First-principles data

Compound	System	Theory	Remark	Quadrupole coupling C_Q of ¹⁷O [MHz]	Field-gradient asymmetry η
amorphous In-Ga-Zn-O (In:Ga:Zn = 4:1:1)	O atom (neighbours Zn at 1.90 Å (which has 3 O), In at 2.11 Å (5 O), In at 2.14 Å (6 O), In at 2.46 Å (6 O); 2.28 Å from the defect) at an O vacancy (charge +2; the missing O was bonded to 2 In and 1 Zn; nearest metals In at 2.3 Å, Zn at 2.4 Å, In at 2.6 Å, Zn at 2.9 Å and In at 3.1 Å)	HSE06 on r2SCAN geometries	such values missed their lab check; a learned potential made the glass; the sign means little, as η is near 1	-1.91	1